With DD-PBE0 on HSE06 geometries, we obtain for C on N's site next to Ti on Al's site in wurtzite AlN [P63mc] (charge -1, spin 1/2, about Cs symmetry, nucleus: Al with 4 N at 1.85 to 1.91 Å, 3.14 Å from the atom with the most spin, mean of 2 alike) (remark: the isotropic part lacks core polarization) an a_iso(²⁷Al) of 9.76 MHz and a ²⁷Al anisotropic hyperfine constant b (A∥ = a + 2b) of 1.06 MHz.
With PBEsol on HSE06 geometries, we obtain for a substitutional La impurity at the Al site neighboring a substitutional Zr impurity at the Al site in corundum (Al2O3) (charge -1, spin 1, about C1 symmetry, nucleus: Al with 6 O at 1.83 to 2.03 Å, 3.53 Å from the atom with the most spin) (remark: the isotropic part lacks core polarization) an a_iso(²⁷Al) of 14.5 MHz and a ²⁷Al anisotropic hyperfine constant b (A∥ = a + 2b) of 0.66 MHz.